HSE06 gives ordered Mo0.5W0.5Au5 (C2/m) (remark: doubtful: the cells may be in different spin or electronic states, so their differences needn't come from the stated change) an energy of mixing from WAu5 and MoAu5 in the Cmmm structure of -26.89 meV/atom.